First-principles data

Q: What does HSE06+D3 give for chalcopyrite LiInSe2 (I-42d)?
A: The formation enthalpy is -1.0 eV atom⁻¹.

Q: What does r2SCAN meta-GGA give for Rb2MgH4 (#62)?
A: The formation enthalpy is -0.3 eV atom⁻¹.

In the lab, RuSi2 (phase not stated) shows a formation enthalpy of -16 kcal/mol, or -0.231 eV/atom (298 K).
Q: What does r2SCAN meta-GGA give for RuSi2 (#64)?
A: The formation enthalpy is -0.6 eV atom⁻¹.

Task: estimate the r2SCAN meta-GGA result for Rb3AuSi4 (Pmmn).
Answer: formation enthalpy -0.2 eV atom⁻¹

Task: estimate the r2SCAN meta-GGA result for ZrMnGe (#62).
Answer: formation enthalpy -0.7 eV atom⁻¹

Task: estimate the r2SCAN meta-GGA result for GdHfRh2 (#123).
Answer: formation enthalpy -0.9 eV atom⁻¹

Q: What does r2SCANh give for Zr7SnO8Se8 (#146)?
A: The formation enthalpy is -2.4 eV atom⁻¹.

Q: What does r2SCAN meta-GGA give for NbW5 (#65)?
A: The formation enthalpy is -0.1 eV atom⁻¹.

Q: What does r2SCAN meta-GGA give for CrNiRh2 (#123) (without spin polarization)?
A: The formation enthalpy is 0.1 eV atom⁻¹.

Q: What does r2SCAN meta-GGA give for Pd7Se2 (#14)?
A: The formation enthalpy is -0.2 eV atom⁻¹.

Task: estimate the r2SCAN+rVV10 result for zircon-type NbBO4.
Answer: formation enthalpy -2.9 eV atom⁻¹

Task: estimate the r2SCAN meta-GGA result for Ti4MoTe4 (#87).
Answer: formation enthalpy -0.7 eV atom⁻¹

Q: What does r2SCAN meta-GGA give for Co5Pt4 (#139)?
A: The formation enthalpy is -0.1 eV atom⁻¹.

Task: estimate the r2SCAN meta-GGA result for Ru2Ir (#63).
Answer: formation enthalpy -0.1 eV atom⁻¹

Q: What does r2SCAN+U give for Ca3HfV12O32 (#12)?
A: The formation enthalpy is -2.7 eV atom⁻¹.

Task: estimate the r2SCAN meta-GGA result for Sc3Zr2In3 (#71).
Answer: formation enthalpy -0.4 eV atom⁻¹

Task: estimate the r2SCAN meta-GGA result for Sc5Rh2 (P63/mmc).
Answer: formation enthalpy -0.6 eV atom⁻¹

Q: What does r2SCAN+rVV10 give for bismuth copper oxytelluride (BiCuOTe) (#129)?
A: The formation enthalpy is -0.6 eV atom⁻¹.

Q: What does r2SCAN meta-GGA give for Fe2Cu2Ga (#166)?
A: The formation enthalpy is 0.0 eV atom⁻¹.

Task: estimate the r2SCAN meta-GGA result for YMg8Cu4 (I4/mmm).
Answer: formation enthalpy -0.1 eV atom⁻¹

Task: estimate the r2SCAN meta-GGA result for Fe3GaSi2 (#191).
Answer: formation enthalpy -0.2 eV atom⁻¹

As measured, CaSeO4 (phase not stated) has a formation enthalpy of -1120 kJ/mol.
Q: What does optB86b-vdW give for calcium selenate (CaSeO4) (#88)?
A: The formation enthalpy is -1.8 eV atom⁻¹.

Task: estimate the r2SCAN meta-GGA result for FeIn8(PF6)7F6 (P1).
Answer: formation enthalpy -2.6 eV atom⁻¹

Task: estimate the r2SCAN+U result for Bi28Mo2O47 (#1).
Answer: formation enthalpy -1.4 eV atom⁻¹

As measured, AlP (F-43m) has a formation enthalpy of -164.5 kJ/mol (298 K, relative to white phosphorus).
Task: estimate the r2SCAN+rVV10 result for B3 aluminum phosphide.
Answer: formation enthalpy -0.7 eV atom⁻¹

Q: What does r2SCAN meta-GGA give for ZrMnSi (#62)?
A: The formation enthalpy is -0.8 eV atom⁻¹.

Q: What does r2SCAN meta-GGA give for Th2Cu7Ga3 (#10)?
A: The formation enthalpy is -0.3 eV atom⁻¹.

Q: What does r2SCAN meta-GGA give for Ge7Si9 (#1)?
A: The formation enthalpy is 0.0 eV atom⁻¹.

Task: estimate the r2SCAN meta-GGA result for Fe3Pt2 (#139).
Answer: formation enthalpy -0.3 eV atom⁻¹

Q: What does r2SCAN+rVV10 give for NaLi2ScBr6 (#5)?
A: The formation enthalpy is -1.8 eV atom⁻¹.

Q: What does HSEsol give for LiCu7In8Te16 (#82)?
A: The formation enthalpy is -0.4 eV atom⁻¹.

Q: What does r2SCAN meta-GGA give for Zr3InN (#221)?
A: The formation enthalpy is -1.0 eV atom⁻¹.